Q: What does r2SCAN meta-GGA give for the indium thallium aluminum arsenide InTlAlAs<sub>3</sub> (space group Cm, No. 8)?
A: The enthalpy of formation is -0.31 eV/atom.

Q: What does optB88-vdW give for GeBiSbTe4 (space group R3m)?
A: The enthalpy of formation is -0.02 eV/atom.

Task: estimate the MACE-MPA-0+D3(BJ) (machine-learned potential) result for Bi2OSI2 (space group P-4m2).
Answer: enthalpy of formation -0.78 eV/atom

Task: estimate the DFT (PBE) result for the tantalum niobium oxide TaNbO<sub>4</sub> (space group Cmmm, No. 65).
Answer: enthalpy of formation -2.58 eV/atom

Task: estimate the r2SCAN meta-GGA result for the Ru-Co-Al compound Ru<sub>3</sub>CoAl<sub>6</sub> (space group P3m1, No. 156) (remark: doubtful: it includes the strain energy of another functional's geometry).
Answer: enthalpy of formation -0.45 eV/atom

Q: What does SevenNet-l3i5 (machine-learned potential) give for the La-Mg compound La<sub>3</sub>Mg (space group Pm-3m, No. 221)?
A: The enthalpy of formation is -0.05 eV/atom.

Q: What does SevenNet-l3i5 (machine-learned potential) give for Ge<sub>2</sub>ScGaTe<sub>5</sub> (space group P3m1, No. 156) (remark: doubtful: it includes the strain energy of another functional's geometry)?
A: The enthalpy of formation is -0.42 eV/atom.

Q: What does PET-OMat-S (machine-learned potential) give for CoCuGa2 (space group Pmn21)?
A: The enthalpy of formation is -0.12 eV/atom.

Task: estimate the MACE-MPA-0 (machine-learned potential) result for the lead tin titanium oxide Pb<sub>2</sub>SnTiO<sub>6</sub> (space group Amm2, No. 38).
Answer: enthalpy of formation -1.99 eV/atom

Q: What does MACE-MPA-0 (machine-learned potential) give for the iron cobalt boride FeCoB<sub>2</sub> (space group Cc, No. 9)?
A: The enthalpy of formation is -0.37 eV/atom.

Task: estimate the r2SCAN meta-GGA result for Ga2Al2NSb3 (space group Pm) (remark: doubtful: it includes the strain energy of another functional's geometry).
Answer: enthalpy of formation -0.09 eV/atom

Task: estimate the PBE+U result for the copper cadmium vanadium oxide CuCdVO<sub>4</sub> (space group Cmcm, No. 63).
Answer: enthalpy of formation -1.74 eV/atom

Task: estimate the DFT (PBE) result for the platinum nickel silicide Pt<sub>3</sub>NiSi<sub>4</sub> (space group Pm, No. 6) (remark: doubtful: it includes the strain energy of another functional's geometry).
Answer: enthalpy of formation -0.59 eV/atom

Task: estimate the DFT (PBE) result for the barium tin oxide BaSnO<sub>2</sub> (space group R3m, No. 160).
Answer: enthalpy of formation -1.79 eV/atom

Task: estimate the DFT-LDA result for Re<sub>2</sub>SeTe<sub>3</sub> (space group P3m1, No. 156) (remark: doubtful: it includes the strain energy of another functional's geometry).
Answer: enthalpy of formation 0.15 eV/atom

Task: estimate the PBEsol+D3(BJ) result for Ga3NPAs (space group Imm2).
Answer: enthalpy of formation -0.27 eV/atom